Simulation summary

## Zr4Al3 (P6/mmm, no. 191), no grain boundaries, completely diffuse surface scattering, orientation average
r2SCAN + spin-orbit coupling + a Boltzmann size-effect model results
remark: not checked against measurements; its bulk resistivity comes from a calculation that missed its lab check
thin-film resistivity at 295 K (5 nm thick): 44.8 μΩ cm
thin-film resistivity at 295 K (10 nm thick): 34.8 μΩ cm
thin-film resistivity at 295 K (20 nm thick): 29.6 μΩ cm
thin-film resistivity at 295 K (50 nm thick): 26.6 μΩ cm

## Si located at the Σ5 (001) twist grain boundary of bcc Mo, 1 solute atom per 0.99 nm²
DFT (r2SCAN) results
remark: not checked against measurements
free-surface segregation energy from a substitutional site in bulk Mo (negative if bound) (solute left where the cleavage finds it): -1.32 eV

## CH4* dissociation to CH3* and H* on NiSi(010) with mixed Ni/Si termination (indexed with b < a < c)
RPBE//rev-vdW-DF2 results
remark: not checked against measurements
reaction energy (each species adsorbed separately): -0.24 eV

## GaAs, O_As center, charge 0, spin 1/2, about C3v symmetry, nucleus: As with 4 Ga at 2.45 to 2.48 Å, 8.33 Å from the atom with the most spin, mean of 6 alike
hybrid DFT (HSE06) results
remark: this charge is never the stable one; the isotropic part lacks core polarization; in a test radical the isotropic part was over 25% off the all-electron value
principal ⁷⁵As hyperfine value (smallest in size): 6.27 MHz
principal ⁷⁵As hyperfine value (middle in size): 6.36 MHz
principal ⁷⁵As hyperfine value (largest in size): 8.32 MHz

## SrTiO3 crystallized in a perovskite lattice, (001) film at +0.5% biaxial strain, space group Ima2, pseudocubic axes a ≤ b, single domain at 0 K and fixed strain
DFT-PBEsol results
remark: the same calculation in r2SCAN+rVV10 missed its lab check; the cell is polar, so this may be a frozen ferroelectric's response; its symmetry isn't settled; omits the quantum motion that keeps real SrTiO3 non-polar
permittivity between fields of ±1 MV/cm (normal to the film): 203
polarization induced by 1 MV/cm (normal to the film): 17.89 μC/cm²
energy density stored at 1 MV/cm (normal to the film): 5.77 J/cm³

## bare W(110) surface, N atom (bonded to N, and to 3 W of the surface; one of 2 alike) of intact adsorbed N2, adsorbed at an areal density of 0.88/nm²
r2SCAN ΔSCF on r2SCAN+rVV10 geometries results
remark: its lab check passed, but had no case like this
core-level N 1s binding energy (from the Fermi level, calibrated to one measured line): 398.52 eV

## sinoite (Si2ON2), Zn_i center
DFT (r2SCAN) results
Bader charge of the Zn atom (defect charge +2): 1.29 e
Bader charge of the Zn atom (defect charge +1): 0.71 e
Bader charge of the Zn atom (defect charge 0): 0.10 e
Bader charge of the Zn atom (defect charge -2): 0.14 e

## InGaZnO4 (P2/m, no. 10), Si_Ga-O_i, Ga and Zn ordered in rows, charge 0, spin 1/2, about C1 symmetry, nucleus: Ga with 5 O at 1.83 to 2.16 Å, 3.46 Å from the atom with the most spin
PBEsol on HSE06 geometries results
remark: this charge is never the stable one; the isotropic part lacks core polarization
isotropic ⁶⁹Ga hyperfine coupling a: -39.0 MHz
axial ⁶⁹Ga hyperfine coupling b (A∥ = a + 2b): 3.03 MHz

## W(CO)6 on the monoclinic HfO2(-111) facet, hydroxylated with 2.3 terminal and 2.3 bridging OH per nm² and carrying 2.3 H2O per nm², non-dissociative adsorption, θ = 0.76 nm⁻²
ωB97M-V//r2SCAN+rVV10 results
remark: not checked against measurements
adsorption energy (negative if bound): -0.70 eV

## α-cristobalite SiO2(101) with 2.4 OSiMe3 and 2.4 OH per nm², C atom (in C7H6O; bonded to H and 2 C; one of 5 alike) of reacted benzaldehyde (turned into C8H9O (with CH3 from the slab, on Si)), coverage 0.61 per nm²
r2SCAN on r2SCAN+rVV10 geometries results
remark: one of several forms of this termination; other products may be lower
Bader charge of C (ground state): -0.20 e
Bader charge of C (with the core hole, counting its charge): -1.25 e
adsorbate's gain of Bader electrons with the core hole (which overstates the charge transfer): 0.15
range of the initial-state C 1s shifts over the like atoms (highest less lowest): 0.21 eV

## gaseous MgCp(SMe), name: (cyclopentadienyl)(methanethiolato)magnesium
ωB97X-D3(BJ) results
Hirshfeld charge on the Mg atom: 0.52 e
Hirshfeld charge on the cyclopentadienyl ligand: -0.19 e
Hirshfeld charge on the methanethiolato ligand: -0.33 e

## ScRhSi2 (Pnma, no. 62), geometry optimized at the r²SCAN level, axis convention b < a < c
HSE06 + Boltzmann transport with a constant mean free path results
remark: not checked against measurements
transverse orbital magnetoresistance Δρ/ρ (averaged over three axes, with field times mean free path at 100 T nm): 3.1 %
transverse orbital magnetoresistance Δρ/ρ (averaged over three axes, with field times mean free path at 1000 T nm): 82 %
longitudinal orbital magnetoresistance Δρ/ρ (averaged over three axes, with field times mean free path at 100 T nm): 1.3 %
longitudinal orbital magnetoresistance Δρ/ρ (averaged over three axes, with field times mean free path at 1000 T nm): 23 %